First-principles data

Task: estimate the r2SCAN+rVV10 result for a loss peak (mostly the antisymmetric C-H stretch of CH3 bonded to N) in the infrared difference spectrum (after less before, reacting groups only, field normal to the surface, 20 cm-1 line width) of the step O-H* + (O)2Hf(NEtMe)2* → (O)3Hf(NEtMe)* + HNEtMe (earlier: Hf(NEtMe)4 binds at O-H and loses NEtMe as HNEtMe, then the grafted group loses NEtMe as HNEtMe to another O-H) on amorphous SiO2 with 4.1 OH/nm² (A_cell = 1.5 nm²) (remark: not checked against measurements; one small patch, and a learned potential made the glass; the product may have lower forms).
Answer: lost infrared intensity, normalised to one cell and quoted for a single line of matching height 7.5 km/mol